Computed values

According to harmonic transition-state theory on RPBE//rev-vdW-DF2, the elementary step CH2NH* + * → CHNH* + H* on Ru(10-15) has a log10 of the forward rate constant in s⁻¹ at 200 °C of 6.2, a log10 of the forward rate constant in s⁻¹ at 300 °C of 7.3, a log10 of the forward rate constant in s⁻¹ at 400 °C of 8.0, a lg(k_rev/s⁻¹) at 300 °C, site-normalised, unit coverages of 5.3 and a log₁₀ of the surface reaction probability per collision from the gas phase at 300 °C of 0.0. According to harmonic transition-state theory on rev-vdW-DF2, the elementary step Al(CH3)2F* + * → Al(CH3)2* + F* on Rh(111) (remark: this method missed its lab check on barriers) has a log10 of the forward rate constant in s⁻¹ at 200 °C of -2.2, a log10 of the forward rate constant in s⁻¹ at 300 °C of 0.5, a log10 of the forward rate constant in s⁻¹ at 400 °C of 2.4, a lg(k_rev/s⁻¹) at 300 °C, site-normalised, unit coverages of 11.9 and a log₁₀ of the surface reaction probability per collision from the gas phase at 300 °C of -0.6. At the harmonic transition-state theory on RPBE//rev-vdW-DF2 level, the reaction SiBr3I* → SiBr2I* + Br* on Si-terminated tetragonal WSi2(112) (remark: an adsorbate has partly split; the barrier may be far too high, as the path may not begin at the reactant's lowest pose; the saddle is mainly another motion than the bond's breaking; the reactant is unbound in this method, so this means little) shows a log10 of the forward rate constant in s⁻¹ at 200 °C of 7.7, a log10 of the forward rate constant in s⁻¹ at 300 °C of 8.5 and a log10 of the forward rate constant in s⁻¹ at 400 °C of 9.1. At the harmonic transition-state theory on RPBE//rev-vdW-DF2 level, the reaction Ir(CH2CHCH2)* + O* → Ir* + CH2CH(CH2)O* on Ir(211) (remark: the saddle is only one stage's, and another may be higher; DFT didn't follow the whole path) shows a log10(kf/s⁻¹) at 200 °C, per site at unit coverages of -15.6, a log10(kf/s⁻¹) at 300 °C, per site at unit coverages of -10.7, a log10(kf/s⁻¹) at 400 °C, per site at unit coverages of -7.2 and a lg(k_rev/s⁻¹) at 300 °C, site-normalised, unit coverages of 3.2. At the harmonic transition-state theory on optB88-vdW//rev-vdW-DF2 level, the elementary step BHOH* + * → BOH* + H* on Mo(111) (remark: the same calculation in rev-vdW-DF2 missed its lab check on barriers) shows a log10 of the forward rate constant in s⁻¹ at 200 °C of 10.8, a log10 of the forward rate constant in s⁻¹ at 300 °C of 11.2, a log10 of the forward rate constant in s⁻¹ at 400 °C of 11.5 and a lg(k_rev/s⁻¹) at 300 °C, site-normalised, unit coverages of 10.1. According to harmonic transition-state theory on optB88-vdW//rev-vdW-DF2, the elementary step Ni(CH3N(CH3)CHCH(CH3)O)(ads) → Ni(ads) + CH3N(CH3)CHCH(CH3)O(ads) on the mixed Ni/Si-terminated NiSi(111) surface (remark: the same calculation in rev-vdW-DF2 missed its lab check on barriers) has a log10 of the forward rate constant in s⁻¹ at 200 °C of 6.2, a log10 of the forward rate constant in s⁻¹ at 300 °C of 7.6, a log10 of the forward rate constant in s⁻¹ at 400 °C of 8.5 and a lg(k_rev/s⁻¹) at 300 °C, site-normalised, unit coverages of 6.8. At the harmonic transition-state theory on rev-vdW-DF2 level, the surface reaction Al(CH3)I2_ads → AlI2_ads + CH3_ads at the Al/Sc-terminated (111) surface of Al3Sc (remark: this method missed its lab check on barriers) shows a log10 of the forward rate constant in s⁻¹ at 200 °C of 1.8, a log10 of the forward rate constant in s⁻¹ at 300 °C of 3.6, a log10 of the forward rate constant in s⁻¹ at 400 °C of 4.8, a lg(k_rev/s⁻¹) at 300 °C, site-normalised, unit coverages of 7.8 and a log₁₀ of the surface reaction probability per collision from the gas phase at 300 °C of 0.0. At the harmonic transition-state theory on rev-vdW-DF2 level, the carbon-depositing step CCC* → C2* + C* on silicon-terminated TaSi2(10-12) (remark: this method missed its lab check on barriers; the surface itself rearranges) shows a log10 of the forward rate constant in s⁻¹ at 200 °C of -6.8, a log10 of the forward rate constant in s⁻¹ at 300 °C of -3.4, a log10 of the forward rate constant in s⁻¹ at 400 °C of -0.9 and a lg(k_rev/s⁻¹) at 300 °C, site-normalised, unit coverages of 3.9.